First-principles data

aqueous H$_{3}$O⁺-assisted acid hydrolysis of the Si-H bond in the Si model cluster Si(SiH$_{3}$)$_{2}$(OH)-H, direct mechanism with no adduct intermediate, 3 additional explicit waters, etchant concentration 1 mol/L by DLPNO-CCSD(T)/CBS//B3LYP-D4 plus ωB97M-V/SMD solvation (remark: this method missed its lab check; the change with temperature is unreliable; probably too high, as the hydronium must stay beside the bond) → log10 k (Eyring, per bond, k in s⁻¹, 80 °C, 1 M etchant) -7.1, log10 k (Eyring, per bond, k in s⁻¹, 160 °C, 1 M etchant) -5.1
CH$_{2}$CHCH$_{2}$ loss from Rh(CH$_{2}$CHCH$_{2}$)$_{3}$* to give Rh(CH$_{2}$CHCH$_{2}$)$_{2}$* and CH$_{2}$CHCH$_{2}$* on Rh(211) with a pre-existing adlayer of 2.2 CH$_{2}$CHCH$_{2}$ per nm², lateral cell area: 1.78 nm² by rev-vdW-DF2 (remark: this method missed its lab check on clean surfaces' barriers; no saddle, as the path falls straight to the products) → barrier along the proposed path, relative to the adsorbed reactant 0.03 eV, apparent activation energy along the proposed path, relative to the reactant in the gas phase -2.12 eV
3-atom Zn cluster on θ-TaN(0001) with a full layer of NH in the sites of the next N, putative global minimum, unreacted with the surface by r²SCAN+rVV10 (remark: this method missed its lab check; the program warned about an electronic state; the slab's magnetism may be an artefact; a cluster changed between flat and heaped in this method; an idealized termination) → binding energy per atom relative to isolated adatoms (positive = bound) 0.21 eV, E_(N−1) + E$_{1}$ − E$_{N}$ (adsorbed clusters and isolated adatom) 0.48 eV, formation energy per atom with respect to bulk metal 1.28 eV, binding energy per atom relative to free atoms (positive = bound) 0.41 eV
Na-In co-doped wurtzite ZnO with 25% Na and 25% In on the cation sites, fully relaxed, single Zn$_{24}$Na$_{12}$In$_{12}$O$_{48}$ SQS by r²SCAN+rVV10 (remark: not checked against measurements) → a-axis length 3.460 Å, c-axis lattice constant 5.024 Å
SiO$_{2}$(101) (α-cristobalite, 4.9 single silanols/nm²), band of the C-C stretch of CH bonded to two C and Zr (the lower in wavenumber of 2 such; one mode per cell) at the reacting site after the step O-SiMe3* + ZrCp(NMe2)3 → O-Zr(C5H5)(NMe2)2* + SiMe3(NMe2) (earlier: SiMe3(NMe2) binds at O-H and loses NMe2 as HNMe2), A$_{cell}$ = 1.6 nm² by r²SCAN+rVV10 (remark: the product may have lower forms) → average length of the bonds undergoing the stretching vibration 1.415 Å, k$_{∥}$ (Cartesian, interatomic, along the bond) 29.0 eV/Å²
GaAl$_{7}$N$_{8}$ (Cm), point defect Br$_{\mathrm{N}}$, ordered alloy, Wyckoff position 4b coordinated by 3 Al and 1 Ga atoms at 1.90 Å on average by DD-RSH-CAM → ZPL for capture of a valence-band hole (initial charge state +1) 4.88 eV, E$_{rel}$ (h⁺ capture at q = +1) 1.18 eV, mean phonon energy of the q → q + 1 hole-capture transition with q = +1 75 meV, lower limit on the Huang–Rhys factor for hole capture by a center of charge +1 15.8, classical activation barrier to radiationless hole capture at a centre of charge +1 2.88 eV, luminescence band maximum for radiative capture of a hole by the defect with charge +1 3.69 eV
alpha-alumina (R-3c), point defect Co$_{\mathrm{Al}}$, overall spin moment 0 μB when the defect charge is 0, 1 μB when it is -1, metastable arrangement when it is -1 by HISS (remark: a lower electronic state was found; such values missed their lab check) → emission linewidth at 0 K for electron capture by the 0 charge state 0.85 eV, emission bandwidth at 0 K for hole capture by a center of charge -1 0.80 eV
In-Ga-O in the amorphous phase (In:Ga at. ratio 1:2), O atom (bonded to 1 In and 2 Ga; 3.17 Å from the defect) at an O vacancy (charge +2; the missing O was bonded to 1 In and 2 Ga; nearest metals Ga at 2.1 Å, In at 2.1 Å, Ga at 2.2 Å, Ga at 2.6 Å and Ga at 3.4 Å) by HSE06 on r²SCAN geometries (remark: such values missed their lab check; a learned potential made the glass) → ¹⁷O quadrupolar coupling constant C_Q 4.68 MHz
a 4-atom Co cluster on bare monoclinic ZrO2(-111), lowest form found, unreacted with the surface by DFT (PBEsol) (remark: the same calculation in r2SCAN+rVV10 missed its lab check) → formation energy per atom with respect to bulk metal 2.06 eV, binding energy per atom relative to free atoms (positive = bound) 3.76 eV, E_2 + E_2 − E$_{N}$ (adsorbed clusters, N the total number of atoms) 2.43 eV
3C-silicon carbide (F-43m), C$_{\mathrm{Si}}$-C$_{\mathrm{Si}}$ associate, 3C polytype, charge +2, Cs symmetry, local vibrational mode: the 2nd highest of 6 by HSE06 at r²SCAN's lattice (remark: the structure may be metastable in r2SCAN; may lie within the host's longitudinal optical band) → harmonic vibrational frequency 1049 1/cm
perovskite BaZrO3 with 1 Al for Zr and 1 F for O in 8 formula units, lowest arrangement found, stress-free, space group P4 by r²SCAN+rVV10 (remark: not checked against measurements; its symmetry isn't settled) → ECoN(Zr) 5.9, largest zirconium shift from the ideal position 0.18 Å, ⟨Al–X⟩ bond length 1.978 Å, shortest Al bond length 1.889 Å, ECoN(Al) 5.8, largest aluminum shift from the ideal position 0.12 Å
aqueous cleavage of the Si-H bond of SiH-H on an edge of a ten-atom cage cut from silicon and capped with H, as on a (100) face (a cluster model of silicon) by OH⁻ with N(CH3)4⁺, extra explicit H2O: 3, etchant: 1 mol/L, preassociated, mechanism: associative by PBE0-D3(BJ)/SMD//B3LYP-D4 (remark: this method missed its lab check; in ωB97M-V/SMD it lies below a neighboring minimum, so is no barrier from that side) → free energy of the third activated complex (H transfer) relative to the sum of the individual reactant free energies at 25 °C 38.5 kJ/mol
substitutional Nb at a site 2.4 Å below the Al(111) surface by rev-vdW-DF2 → Nb height above the topmost atoms of the clean surface -2.36 Å, Nb offset from the lattice site 0.03 Å, nearest Nb–Al separation 2.83 Å, net Bader charge of Nb -0.25 e, maximum relaxation distance of any host atom 0.12 Å
ruthenium monosilicide (Pm-3m), point defect Ge$_{\mathrm{Si}}$, chemical potentials bounded by the elemental phases or spontaneous vacancy formation, competing compounds not considered by optB86b-vdW on r²SCAN geometries (remark: not checked against measurements) → defect formation energy of dissolved Ge, Ru-rich chemical potentials, bulk Ge reference 0.21 eV, defect formation energy of dissolved Ge, Si-rich chemical potentials, bulk Ge reference 0.82 eV
a-AlN, reaction Al-N + CH3OH → Al-OCH3 + H-N of one molecule with one Al-N bond, at one 1.9 Å bond picked for a low transition state, with the attacked Al bonded to 4 N, and the leaving N to 5 Al at angles of 85°, 96°, 104° and 133° to the bond by rev-vdW-DF2 on r²SCAN+rVV10 geometries (remark: barely checked against measurements; a learned potential made the glass; other bonds change too; probably about 0.2 eV too low, to judge by coupled cluster on molecules; the search is unsure in glasses with a metal; includes the molecule's move from another atom, where it may react more easily; next to no barrier is left with zero-point energy; the attacked bond doesn't fully break) → E$_{act}$ with respect to the molecule's most favorable state next to the bond 0.00 eV
gaseous Ta(SiCl3)(CH3)3Cl by ωB97X-D3(BJ) → dipole moment 3.38 D